DFT results

SiH2F2 on Mo(321) | detailed balance with unit sticking on RPBE//rev-vdW-DF2 (remark: the same calculation in rev-vdW-DF2 missed its lab check on binding energies; some starts fell apart, so it may be short-lived) | log10 of the rate constant for desorption in s⁻¹ at 200 °C 2.0 | log10 of the rate constant for desorption in s⁻¹ at 300 °C 4.5 | log10 of the rate constant for desorption in s⁻¹ at 400 °C 6.2
W((CH3)3CN)2(N(CH3)2)2 adsorbed on W(110) | detailed balance with unit sticking on r2SCAN+rVV10//rev-vdW-DF2 (remark: the same calculation in rev-vdW-DF2 missed its lab check on binding energies) | log10 of the rate constant for desorption in s⁻¹ at 200 °C -32.0 | log10 of the rate constant for desorption in s⁻¹ at 300 °C -22.3 | log10 of the rate constant for desorption in s⁻¹ at 400 °C -15.5
adsorbed Si(CH3)3(OC(CF3)(CHC(CF3)(O))) species on the (111) facet of Cu | detailed balance with unit sticking on rev-vdW-DF2 (remark: this method missed its lab check on binding energies) | log10 of the rate constant for desorption in s⁻¹ at 200 °C 11.4 | log10 of the rate constant for desorption in s⁻¹ at 300 °C 12.8 | log10 of the rate constant for desorption in s⁻¹ at 400 °C 13.8
CH3C(O)CHCCH2 adsorbate on the Al/Sc-terminated Al3Sc(111) facet | detailed balance with unit sticking on r2SCAN+rVV10//rev-vdW-DF2 (remark: the same calculation in rev-vdW-DF2 missed its lab check on binding energies) | log10 of the rate constant for desorption in s⁻¹ at 200 °C -17.1 | log10 of the rate constant for desorption in s⁻¹ at 300 °C -10.8 | log10 of the rate constant for desorption in s⁻¹ at 400 °C -6.3
SiCl(CH3)3 adsorbed on Ir(111) | detailed balance with unit sticking on rev-vdW-DF2 (remark: this method missed its lab check on binding energies) | log10 of the rate constant for desorption in s⁻¹ at 200 °C 9.9 | log10 of the rate constant for desorption in s⁻¹ at 300 °C 10.8 | log10 of the rate constant for desorption in s⁻¹ at 400 °C 11.5
CH3CH2CH2CH3 adsorbed on Si-terminated C49-TiSi2(021) (axes a < c < b) | detailed balance with unit sticking on r2SCAN+rVV10//rev-vdW-DF2 (remark: the same calculation in rev-vdW-DF2 missed its lab check on binding energies) | log10 of the rate constant for desorption in s⁻¹ at 200 °C 12.2 | log10 of the rate constant for desorption in s⁻¹ at 300 °C 12.7 | log10 of the rate constant for desorption in s⁻¹ at 400 °C 13.0
PF3/MoSi2(10-11) (hexagonal phase, Si termination) | detailed balance with unit sticking on optB88-vdW//rev-vdW-DF2 (remark: the same calculation in rev-vdW-DF2 missed its lab check on binding energies) | log10 of the rate constant for desorption in s⁻¹ at 200 °C 6.8 | log10 of the rate constant for desorption in s⁻¹ at 300 °C 8.5 | log10 of the rate constant for desorption in s⁻¹ at 400 °C 9.7
cyclo[CH(SiCl3)CHCHCHCH] on Ru/Si-terminated RuSi(110) in the CsCl structure type | detailed balance with unit sticking on rev-vdW-DF2 (remark: this method missed its lab check on binding energies) | log10 of the rate constant for desorption in s⁻¹ at 200 °C 4.4 | log10 of the rate constant for desorption in s⁻¹ at 300 °C 6.9 | log10 of the rate constant for desorption in s⁻¹ at 400 °C 8.7
HCN adsorbed on the Si-terminated NbSi2(10-12) surface | detailed balance with unit sticking on RPBE//rev-vdW-DF2 (remark: the same calculation in rev-vdW-DF2 missed its lab check on binding energies) | log10 of the rate constant for desorption in s⁻¹ at 200 °C 3.6 | log10 of the rate constant for desorption in s⁻¹ at 300 °C 6.0 | log10 of the rate constant for desorption in s⁻¹ at 400 °C 7.7
Al(iPr-amd)(C2H5)2 on the Al/Co-terminated CoAl(110) surface, iPr-amd: N,N'-diisopropylacetamidinate | detailed balance with unit sticking on r2SCAN+rVV10//rev-vdW-DF2 (remark: the same calculation in rev-vdW-DF2 missed its lab check on binding energies; some starts fell apart, so it may be short-lived; the slab's lower magnetic state isn't used) | log10 of the rate constant for desorption in s⁻¹ at 200 °C 3.6 | log10 of the rate constant for desorption in s⁻¹ at 300 °C 6.7 | log10 of the rate constant for desorption in s⁻¹ at 400 °C 8.8
Co(CO)4 adsorbed on Co/Si-terminated CoSi2(110) | detailed balance with unit sticking on rev-vdW-DF2 (remark: this method missed its lab check on binding energies; a pose with a barely broken bond is lower; some starts fell apart, so it may be short-lived) | log10 of the rate constant for desorption in s⁻¹ at 200 °C 0.3 | log10 of the rate constant for desorption in s⁻¹ at 300 °C 3.6 | log10 of the rate constant for desorption in s⁻¹ at 400 °C 5.8
TaCl3 adsorbed on the Si-terminated TaSi2(10-12) surface | detailed balance with unit sticking on rev-vdW-DF2 (remark: this method missed its lab check on binding energies; the surface itself rearranges) | log10 of the rate constant for desorption in s⁻¹ at 200 °C -27.3 | log10 of the rate constant for desorption in s⁻¹ at 300 °C -19.5 | log10 of the rate constant for desorption in s⁻¹ at 400 °C -14.0
MoF3 adsorbed on the Si-terminated Mo3Si(110) surface | detailed balance with unit sticking on optB88-vdW//rev-vdW-DF2 (remark: the same calculation in rev-vdW-DF2 missed its lab check on binding energies) | log10 of the rate constant for desorption in s⁻¹ at 200 °C -20.7 | log10 of the rate constant for desorption in s⁻¹ at 300 °C -14.0 | log10 of the rate constant for desorption in s⁻¹ at 400 °C -9.3
BH2OC(CF3)(CHC(CF3)(O))* on Rh(111) | detailed balance with unit sticking on rev-vdW-DF2 (remark: this method missed its lab check on binding energies; a bond is so stretched that an adsorbate may be little more than its pieces; some starts fell apart, so it may be short-lived) | log10 of the rate constant for desorption in s⁻¹ at 200 °C -8.0 | log10 of the rate constant for desorption in s⁻¹ at 300 °C -3.3 | log10 of the rate constant for desorption in s⁻¹ at 400 °C -0.1
Ru(cod)(CO)3 adsorbed on Ru(0001), cod: 1,5-cyclooctadiene | detailed balance with unit sticking on optB88-vdW//rev-vdW-DF2 (remark: the same calculation in rev-vdW-DF2 missed its lab check on binding energies; a ligand is bound by another atom than usual) | log10 of the rate constant for desorption in s⁻¹ at 200 °C -21.4 | log10 of the rate constant for desorption in s⁻¹ at 300 °C -14.1 | log10 of the rate constant for desorption in s⁻¹ at 400 °C -8.9
AlFI2 adsorbate on the Al/Ni-terminated NiAl(110) facet | detailed balance with unit sticking on r2SCAN+rVV10//rev-vdW-DF2 (remark: the same calculation in rev-vdW-DF2 missed its lab check on binding energies; a bond is so stretched that an adsorbate may be little more than its pieces; some starts fell apart, so it may be short-lived) | log10 of the rate constant for desorption in s⁻¹ at 200 °C -8.7 | log10 of the rate constant for desorption in s⁻¹ at 300 °C -4.2 | log10 of the rate constant for desorption in s⁻¹ at 400 °C -1.0
AlHCl2 adsorbate on Al-terminated γ-TiAl (110) | detailed balance with unit sticking on r2SCAN+rVV10//rev-vdW-DF2 (remark: the same calculation in rev-vdW-DF2 missed its lab check on binding energies; the slab's lower magnetic state isn't used) | log10 of the rate constant for desorption in s⁻¹ at 200 °C -5.2 | log10 of the rate constant for desorption in s⁻¹ at 300 °C -1.4 | log10 of the rate constant for desorption in s⁻¹ at 400 °C 1.3
RuI3 adsorbed on the Al-terminated RuAl(100) surface | detailed balance with unit sticking on r2SCAN+rVV10//rev-vdW-DF2 (remark: the same calculation in rev-vdW-DF2 missed its lab check on binding energies; some starts fell apart, so it may be short-lived) | log10 of the rate constant for desorption in s⁻¹ at 200 °C -36.9 | log10 of the rate constant for desorption in s⁻¹ at 300 °C -27.3 | log10 of the rate constant for desorption in s⁻¹ at 400 °C -20.6
CH2NH adsorbed on Si-terminated PtSi(011) (axes b < a < c) | detailed balance with unit sticking on rev-vdW-DF2 (remark: this method missed its lab check on binding energies) | log10 of the rate constant for desorption in s⁻¹ at 200 °C -3.4 | log10 of the rate constant for desorption in s⁻¹ at 300 °C 0.2 | log10 of the rate constant for desorption in s⁻¹ at 400 °C 2.7
HCl adsorbed on Si-terminated IrSi(011) (axes b < a < c) | detailed balance with unit sticking on rev-vdW-DF2 (remark: this method missed its lab check on binding energies) | log10 of the rate constant for desorption in s⁻¹ at 200 °C 10.9 | log10 of the rate constant for desorption in s⁻¹ at 300 °C 11.4 | log10 of the rate constant for desorption in s⁻¹ at 400 °C 11.7
SiCl2 on Si-terminated MnP-type RhSi(011), axes b < a < c | detailed balance with unit sticking on optB88-vdW//rev-vdW-DF2 (remark: the same calculation in rev-vdW-DF2 missed its lab check on binding energies) | log10 of the rate constant for desorption in s⁻¹ at 200 °C -10.4 | log10 of the rate constant for desorption in s⁻¹ at 300 °C -5.7 | log10 of the rate constant for desorption in s⁻¹ at 400 °C -2.4
HiPr-amd adsorbed on Ni/Si-terminated NiSi(111), HiPr-amd: N,N'-diisopropylacetamidine | detailed balance with unit sticking on r2SCAN+rVV10//rev-vdW-DF2 (remark: the same calculation in rev-vdW-DF2 missed its lab check on binding energies) | log10 of the rate constant for desorption in s⁻¹ at 200 °C -7.1 | log10 of the rate constant for desorption in s⁻¹ at 300 °C -2.2 | log10 of the rate constant for desorption in s⁻¹ at 400 °C 1.2
Ni(tmeda)Cl2 adsorbed on Ni-terminated δ-Ni2Si(100) (axes b < a < c), tmeda: tetramethylethylenediamine | detailed balance with unit sticking on optB88-vdW//rev-vdW-DF2 (remark: the same calculation in rev-vdW-DF2 missed its lab check on binding energies) | log10 of the rate constant for desorption in s⁻¹ at 200 °C -10.1 | log10 of the rate constant for desorption in s⁻¹ at 300 °C -5.3 | log10 of the rate constant for desorption in s⁻¹ at 400 °C -1.9
Al(CH3O)(CH3)2 adsorbed on the Al-terminated Al3Ta(110) surface | detailed balance with unit sticking on rev-vdW-DF2 (remark: this method missed its lab check on binding energies) | log10 of the rate constant for desorption in s⁻¹ at 200 °C -1.7 | log10 of the rate constant for desorption in s⁻¹ at 300 °C 1.9 | log10 of the rate constant for desorption in s⁻¹ at 400 °C 4.3